Computed values

an O vacancy with 2 N in place of 2 O beside it near the interface of amorphous SiO2 on amorphous InGaZnO4, 1.3 Å into the amorphous InGaZnO4 from interface 1 by DFT-HSE06 (remark: one site in one model; one charge is only metastable; this method missed its lab check) => Et − Ev (0/-1), a-InGaZnO4 3.84 eV
an O vacancy with added H and F near the interface of amorphous Al2O3 on amorphous InGaZnO4, 2.4 Å into the amorphous InGaZnO4 from interface 1 by HISS (remark: one site in one model; one charge is only metastable; the glass itself may hold the carrier; the same calculation in HSE06 missed its lab check) => Et − Ev (+2/0), a-InGaZnO4 3.82 eV